Compound, Symmetry, System, Theory, Remark, Result
MgCuAs, No. 129, -, r2SCAN, -, magnetic moment 0.0 μB per atom
InSn4Te5, No. 166, -, r2SCAN, -, bulk modulus 43 GPa
ScIn, No. 123, -, r2SCAN, the magnetic order is undecided, magnetic moment 0.0 μB per atom
Rb2SnTe5, No. 140, -, r2SCAN, -, electronic permittivity by r2SCAN 11.83
ZnBeGe2N4, I-4, (110) surface, r2SCAN, -, surface energy 2.1 J/m²
Ba(C6H4O2N)(NO3), No. 2, -, HSE06, -, computed band gap 4.5 eV
Au8Cd, I4/mmm, (100) surface, r2SCAN, -, work function 4.7 eV
Y2SeS2, Immm, -, r2SCAN+rVV10, -, volume 27 Å³ per atom
Mn2Pd7Sn3, No. 139, (100) surface, r2SCAN, -, surface energy 1.2 J/m²
ZrNCl, No. 166, -, r2SCAN+rVV10, -, shear modulus 27 GPa; Young's modulus 69 GPa
CaFe4Al8, No. 139, -, r2SCAN, -, volume 15 Å³ per atom
MgAl2SiN4, No. 121, -, diffusion Monte Carlo on cohesion (with LDA's fixed nodes), -, cohesive energy by diffusion Monte Carlo 5.55 eV per atom
Sr2Ca2P2O, No. 139, -, r2SCAN, -, formation energy -1.9 eV per atom
KCdGeAs2, No. 2, -, DD-r2SCANH with spin-orbit coupling, -, excess of the least direct gap over the band gap by DD-r2SCANH 0.12 eV
Ca5Al9, No. 166, -, r2SCAN, -, shear modulus 37 GPa; Young's modulus 90 GPa
Mn3Pd5, No. 65, -, r2SCAN, -, bulk modulus 150 GPa
Sr3SnS4, No. 65, -, r2SCAN+rVV10, -, magnetic moment 0.0 μB per atom
NdNiC2, No. 38, -, r2SCAN, -, volume 13 Å³ per atom
Heusler Ru2MnSn, -, -, r2SCAN, -, bulk modulus 204 GPa
Ba2ScO4, I4/mmm, -, r2SCAN, the magnetic order is undecided, largest atomic moment 0.29 μB; magnetisation 0.10 T; size of the spin polarisation at Fermi level 100 %; lead of parallel spins over the best other order 5 meV per magnetic atom
cheremnykhite (Pb3Zn3V2TeO14), -, -, r2SCAN, -, formation energy -1.8 eV per atom
Cu2MgSiSe4, No. 31, -, r2SCANh, -, formation energy -0.7 eV per atom
Sr6Nb7O21, No. 148, -, r2SCAN, -, density 5.54 g/cm³; energy above competing phases 4 meV/atom; cohesive energy 6.52 eV/atom; states at Fermi level 0.22 per eV per atom
LiNb2O5, No. 1, -, HSE06, -, computed least direct gap 1.77 eV; computed band gap with spin-orbit coupling 1.77 eV